Formula	Symmetry	System	Functional	Average nearest-neighbor distance ⟨dNN⟩ [Å]	Film thickness t from the outermost nuclear positions [Å]	Minimum interatomic distance [Å]
Ba₂PbF₆	Immm	(001) surface plane, 19.2 Å slab	HSE06	2.587	17.05	2.519
MgCuZn₂Se₄	I4̄2m	(100) surface plane, 11.2 Å slab	r2SCAN	2.420	11.61	2.358
Zr3Ru2NiGa3	P-62m	(10-10) surface, 6.1 Å film	r2SCAN	2.546	4.526	2.437
RhAl₂	P6̄2m	(101̄0) surface plane, 18.4 Å slab	r2SCAN	2.540	16.92	2.452
RhGaSb	F4̄3m	(110) surface plane, 6.5 Å slab	r2SCAN	2.589	4.556	2.520
Hf4Ru3Ir	I4/mmm	(100) surface, 4.6 Å film	r2SCAN	2.636	2.244	2.627
Sc₅FeZn₄	P4/mmm	(110) surface plane, 4.6 Å slab	PBEsol	2.624	3.039	2.259
AuRhO2	P63/mmc	(10-10) surface, 13.3 Å film	HSE06	2.020	12.29	1.964